Computed values

r²SCAN gives a Ti0.8Pr0.2O1.9/GaN stack (remark: a learned potential made the glass) a dielectric layer mass density of 4.061 g/cc and an electronic dielectric constant of the gate insulator of 4.499.
r²SCAN predicts that amorphous Al0.8Si0.2O1.6 on SiGe3 (remark: a learned potential made the glass; this method failed its lab check) has a dielectric layer mass density of 2.727 g/cc and an electronic dielectric constant of the gate insulator of 2.516.
r²SCAN gives a Ti0.8Si0.2O1.71N0.19/4H-SiC stack (remark: a learned potential made the glass) a dielectric layer mass density of 2.938 g/cc and an electronic dielectric constant of the gate insulator of 4.017.
r²SCAN gives a Nb2Zr2O9/4H-SiC stack (remark: a learned potential made the glass) a dielectric layer mass density of 4.504 g/cc and an electronic dielectric constant of the gate insulator of 4.308.
r²SCAN gives a Sr0.7Al0.3O1.15/4H-SiC stack (remark: a learned potential made the glass) a dielectric layer mass density of 4.021 g/cc and an electronic dielectric constant of the gate insulator of 3.022.
r²SCAN predicts that a Sc0.8Si0.2O1.6/GaN stack (remark: a learned potential made the glass) has a dielectric layer mass density of 3.435 g/cc and an electronic dielectric constant of the gate insulator of 3.733.
r²SCAN predicts that a Mg2Nb2O7/GaAs stack (remark: a learned potential made the glass; this method failed its lab check) has a dielectric layer mass density of 3.827 g/cc and an electronic dielectric constant of the gate insulator of 3.555.
r²SCAN gives amorphous Al1O0.33N0.78 on monolayer WSe2 (remark: a learned potential made the glass; this method failed its lab check) a dielectric layer mass density of 3.034 g/cc and an electronic dielectric constant of the gate insulator of 3.930.
r²SCAN gives an Al0.8Si0.2O1.6/Si stack (remark: a learned potential made the glass; this method failed its lab check) a dielectric layer mass density of 2.727 g/cc and an electronic dielectric constant of the gate insulator of 2.516.
r²SCAN gives an Al0.8Sn0.2O1.6/GaN stack (remark: a learned potential made the glass) a dielectric layer mass density of 3.894 g/cc and an electronic dielectric constant of the gate insulator of 3.016.
r²SCAN predicts that an Al0.7Si0.3O1.2N0.3/4H-SiC stack (remark: a learned potential made the glass) has a dielectric layer mass density of 2.695 g/cc and an electronic dielectric constant of the gate insulator of 2.731.
r²SCAN gives amorphous Ti0.7Hf0.3O2 on InGaAs2 (remark: a learned potential made the glass; this method failed its lab check) a dielectric layer mass density of 4.977 g/cc and an electronic dielectric constant of the gate insulator of 4.516.
r²SCAN gives an AlN0.14O1.29/Si stack (remark: a learned potential made the glass; this method failed its lab check) a dielectric layer mass density of 3.122 g/cc and an electronic dielectric constant of the gate insulator of 2.936.
r²SCAN predicts that an Al0.8Sc0.2O1.5/InP stack (remark: a learned potential made the glass; this method failed its lab check) has a dielectric layer mass density of 3.161 g/cc and an electronic dielectric constant of the gate insulator of 3.013.
r²SCAN gives amorphous Al0.7Nb0.3O1.8 on monolayer WS2 (remark: a learned potential made the glass; this method failed its lab check) a dielectric layer mass density of 3.362 g/cc and an electronic dielectric constant of the gate insulator of 3.110.
r²SCAN predicts that a Be2Nb2O7/4H-SiC stack (remark: a learned potential made the glass) has a dielectric layer mass density of 3.436 g/cc and an electronic dielectric constant of the gate insulator of 3.436.
r²SCAN gives amorphous Al0.9Hf0.1O1.55 on GaAs (remark: a learned potential made the glass; this method failed its lab check) a dielectric layer mass density of 3.883 g/cc and an electronic dielectric constant of the gate insulator of 2.891.
r²SCAN predicts that amorphous Ti0.8Hf0.2O2 on monolayer WS2 (remark: a learned potential made the glass; this method failed its lab check) has a dielectric layer mass density of 4.379 g/cc and an electronic dielectric constant of the gate insulator of 4.513.
r²SCAN gives amorphous Al0.8B0.2O1.5 on GaN (remark: a learned potential made the glass) a dielectric layer mass density of 2.588 g/cc and an electronic dielectric constant of the gate insulator of 2.469.
r²SCAN gives amorphous Al0.8Sn0.2O1.6 on 4H-SiC (remark: a learned potential made the glass) a dielectric layer mass density of 3.894 g/cc and an electronic dielectric constant of the gate insulator of 3.016.
r²SCAN predicts that a Sc0.9Al0.1O1.5/WSe2 monolayer stack (remark: a learned potential made the glass; this method failed its lab check) has a dielectric layer mass density of 3.614 g/cc and an electronic dielectric constant of the gate insulator of 4.056.
r²SCAN predicts that an AlNbO4/4H-SiC stack (remark: a learned potential made the glass) has a dielectric layer mass density of 3.511 g/cc and an electronic dielectric constant of the gate insulator of 3.348.
r²SCAN predicts that a Ti0.9Ta0.1O2.05/4H-SiC stack (remark: a learned potential made the glass) has a dielectric layer mass density of 3.659 g/cc and an electronic dielectric constant of the gate insulator of 4.403.
r²SCAN predicts that amorphous Ba0.7Al0.3O1.15 on 4H-SiC (remark: a learned potential made the glass) has a dielectric layer mass density of 4.725 g/cc and an electronic dielectric constant of the gate insulator of 3.229.